Formula  Case  Theory  Remark  Result
MgIn/Ge(110)  -  r2SCAN meta-GGA  -  interface energy 0.46 J m-2
PdBi₂/SiGe(001)  -  r2SCAN meta-GGA  -  interface energy 0.65 J m-2
PtSTe/PtS₂ heterobilayer  -  HSE06 with r2SCAN's spin-orbit shift  -  calculated bandgap of PtS₂ 2.621 eV; calculated bandgap of PtSTe 1.230 eV
Na/3C-SiC(110)  -  r2SCAN meta-GGA  -  interface energy 1.99 J m-2
ZnS₁₋ₓSeₓ (x = 0.125)/ZnS heterojunction (substrate: ZnS(001))  -  HSE06 + spin-orbit coupling  -  E_c(ZnS) - E_c(ZnS₀.₈₇₅Se₀.₁₂₅) 0.031 eV; E_v(ZnS₀.₈₇₅Se₀.₁₂₅) - E_v(ZnS) 0.177 eV; calculated bandgap of ZnS₀.₈₇₅Se₀.₁₂₅ 3.180 eV; calculated bandgap of ZnS 3.388 eV
ThP(100) (Fm3̄m) on ScPO₄(110) (I4₁/amd)  -  r2SCAN+rVV10  this method failed a lab check: work of separation  work of separation W_sep 0.71 J m-2
Pd(111) on Al-ended Ti2AlN(0001) (211 MAX structure)  -  r2SCAN+rVV10  this method failed its lab check  work of separation W_sep 4.67 J m-2; min(W_sep, 2γ_metal) 3.78 J m-2; contact angle 0 deg
NaTaO₃/YScO₃ heterojunction (substrate: SrTiO₃(001))  -  a dielectric-dependent hybrid + spin-orbit coupling  this method failed a lab check: barrier for electrons  E_c(YScO₃) - E_c(NaTaO₃) 2.673 eV
PdGe(101) (Pnma) on MgGeP₂(110) (I4̄2d)  -  r2SCAN+rVV10  this method failed a lab check: work of separation  work of separation W_sep 1.62 J m-2
BaHfₓSn₁₋ₓO₃ (x = 0.25)/LaLuO₃ heterojunction (substrate: LaLuO₃(001))  -  a dielectric-dependent hybrid + spin-orbit coupling  this method failed a lab check: barrier for electrons  E_c(LaLuO₃) - E_c(BaHf₀.₂₅Sn₀.₇₅O₃) 3.052 eV
Mo in place of Pt at the interface of PtSi(001) on Si(001)  0.84×10¹⁴ per cm²  HSE06 hybrid DFT  an idealized interface; the same calculation in r2SCAN failed its lab check  interface segregation energy with respect to a bulk-like site in PtSi 0.29 eV; change in n-type Schottky barrier height (doped − undoped) -0.14 eV
MgS/In₀.₃₇₅Al₀.₅₆₂₅Ga₀.₀₆₂₅P heterojunction (substrate: GaAs(110))  -  HSE06 + spin-orbit coupling  this method failed a lab check: barrier for electrons  E_c(In₀.₃₇₅Al₀.₅₆₂₅Ga₀.₀₆₂₅P) - E_c(MgS) -0.337 eV
Co₂FeAl(111) (Fm3̄m) contact to InGaO₃(0001) (P6₃/mmc)  -  r2SCAN+rVV10 with HSE06 band edges  this method failed a lab check: a barrier's change between two metals on one substrate  n-type barrier height -0.10 eV; p-type barrier height 3.40 eV
Immm CsS(010) on Fd-3m Si(111)  -  r2SCAN+rVV10 with HSE06 band edges  -  E_v(CsS) - E_v(Si) -0.98 eV; E_c(CsS) - E_c(Si) 0.60 eV
Mo3Au on amorphous Al2O3  -  r2SCAN meta-GGA  a learned potential made the glass  vacuum work function of the electrode cleaved from the insulator 4.344 eV; work of separation with slabs frozen at the interface geometry 1.457 J m-2
a-SiO₂/largely crystalline HfO₂ with a dipole layer of Y oxide dosed at 3.6×10¹⁴ cations cm⁻²  -  r2SCAN meta-GGA  a learned potential made the glass; this method failed its lab check  ΔV_T -0.165 V; thickness increase 1.302 angstrom; per-cation energy referenced to the corresponding crystalline oxide -0.078 eV
Pt₃Pb/β-Ga₂O₃(001)  -  r2SCAN with HSE06 band edges  this method failed its lab check  n-type barrier height 1.35 eV; p-type barrier height 2.83 eV
Os on ZnO(000-1)  -  r2SCAN with HSE06 band edges  this method failed its lab check  n-type barrier height -0.38 eV; p-type barrier height 2.88 eV
LaYO3/LaLuO3 on LaLuO3(001)  -  a dielectric-dependent hybrid + spin-orbit coupling  this method failed a lab check: barrier for electrons  E_c(LaLuO₃) - E_c(LaYO₃) 0.068 eV
TiB₂(101̄1) (P6/mmm) contact to InPS₄(100) (I4̄)  -  r2SCAN+rVV10 with HSE06 band edges  this method failed a lab check: a barrier's change between two metals on one substrate  n-type barrier height 1.66 eV; p-type barrier height 1.80 eV
Sb₂S₃(100) (Pnma) deposited on GaN(112̄0) (P6₃mc)  -  r2SCAN+rVV10 with HSE06 band edges  -  E_v(Sb₂S₃) - E_v(GaN) 1.11 eV; E_c(Sb₂S₃) - E_c(GaN) -0.31 eV
Sr₄As₂O(001) (I4/mmm) deposited on Ga₂AsP(001) (P4̄m2) [zincblende (100)]  -  r2SCAN+rVV10 with HSE06 band edges  -  E_v(Sr₄As₂O) - E_v(Ga₂AsP) -0.41 eV; E_c(Sr₄As₂O) - E_c(Ga₂AsP) -0.42 eV
Lu₂O₃(100) (Ia3̄) on Cu₂ZnGeS₄(001) (I4̄2m)  -  r2SCAN+rVV10  -  work of separation W_sep 1.08 J m-2; d_min (film–substrate) 1.86 angstrom; interface dipole (ID) -1.22 eV
O incorporated on the As sublattice at the Al₀.₂₅Ga₀.₇₅As-on-GaAs(001) interface  1.56 x 10^14 cm^-2  r2SCAN meta-GGA  -  energy change on moving the impurity from the main interface site to the As site in the bulk of GaAs 0.53 eV; relative energy when substituting for As in the 8th GaAs atomic layer (main interface site = 0) 0.53 eV; E(As site, 4th atomic layer of GaAs) − E(main interface site) 0.54 eV; E(As site, 2nd GaAs atomic layer) − E(main interface site) 0.54 eV; ΔE vs. main interface site (As site, Al₀.₂₅Ga₀.₇₅As atomic layer 1) 0.00 eV; energy change on moving the impurity from the main interface site to the As site in the bulk of Al₀.₂₅Ga₀.₇₅As 0.01 eV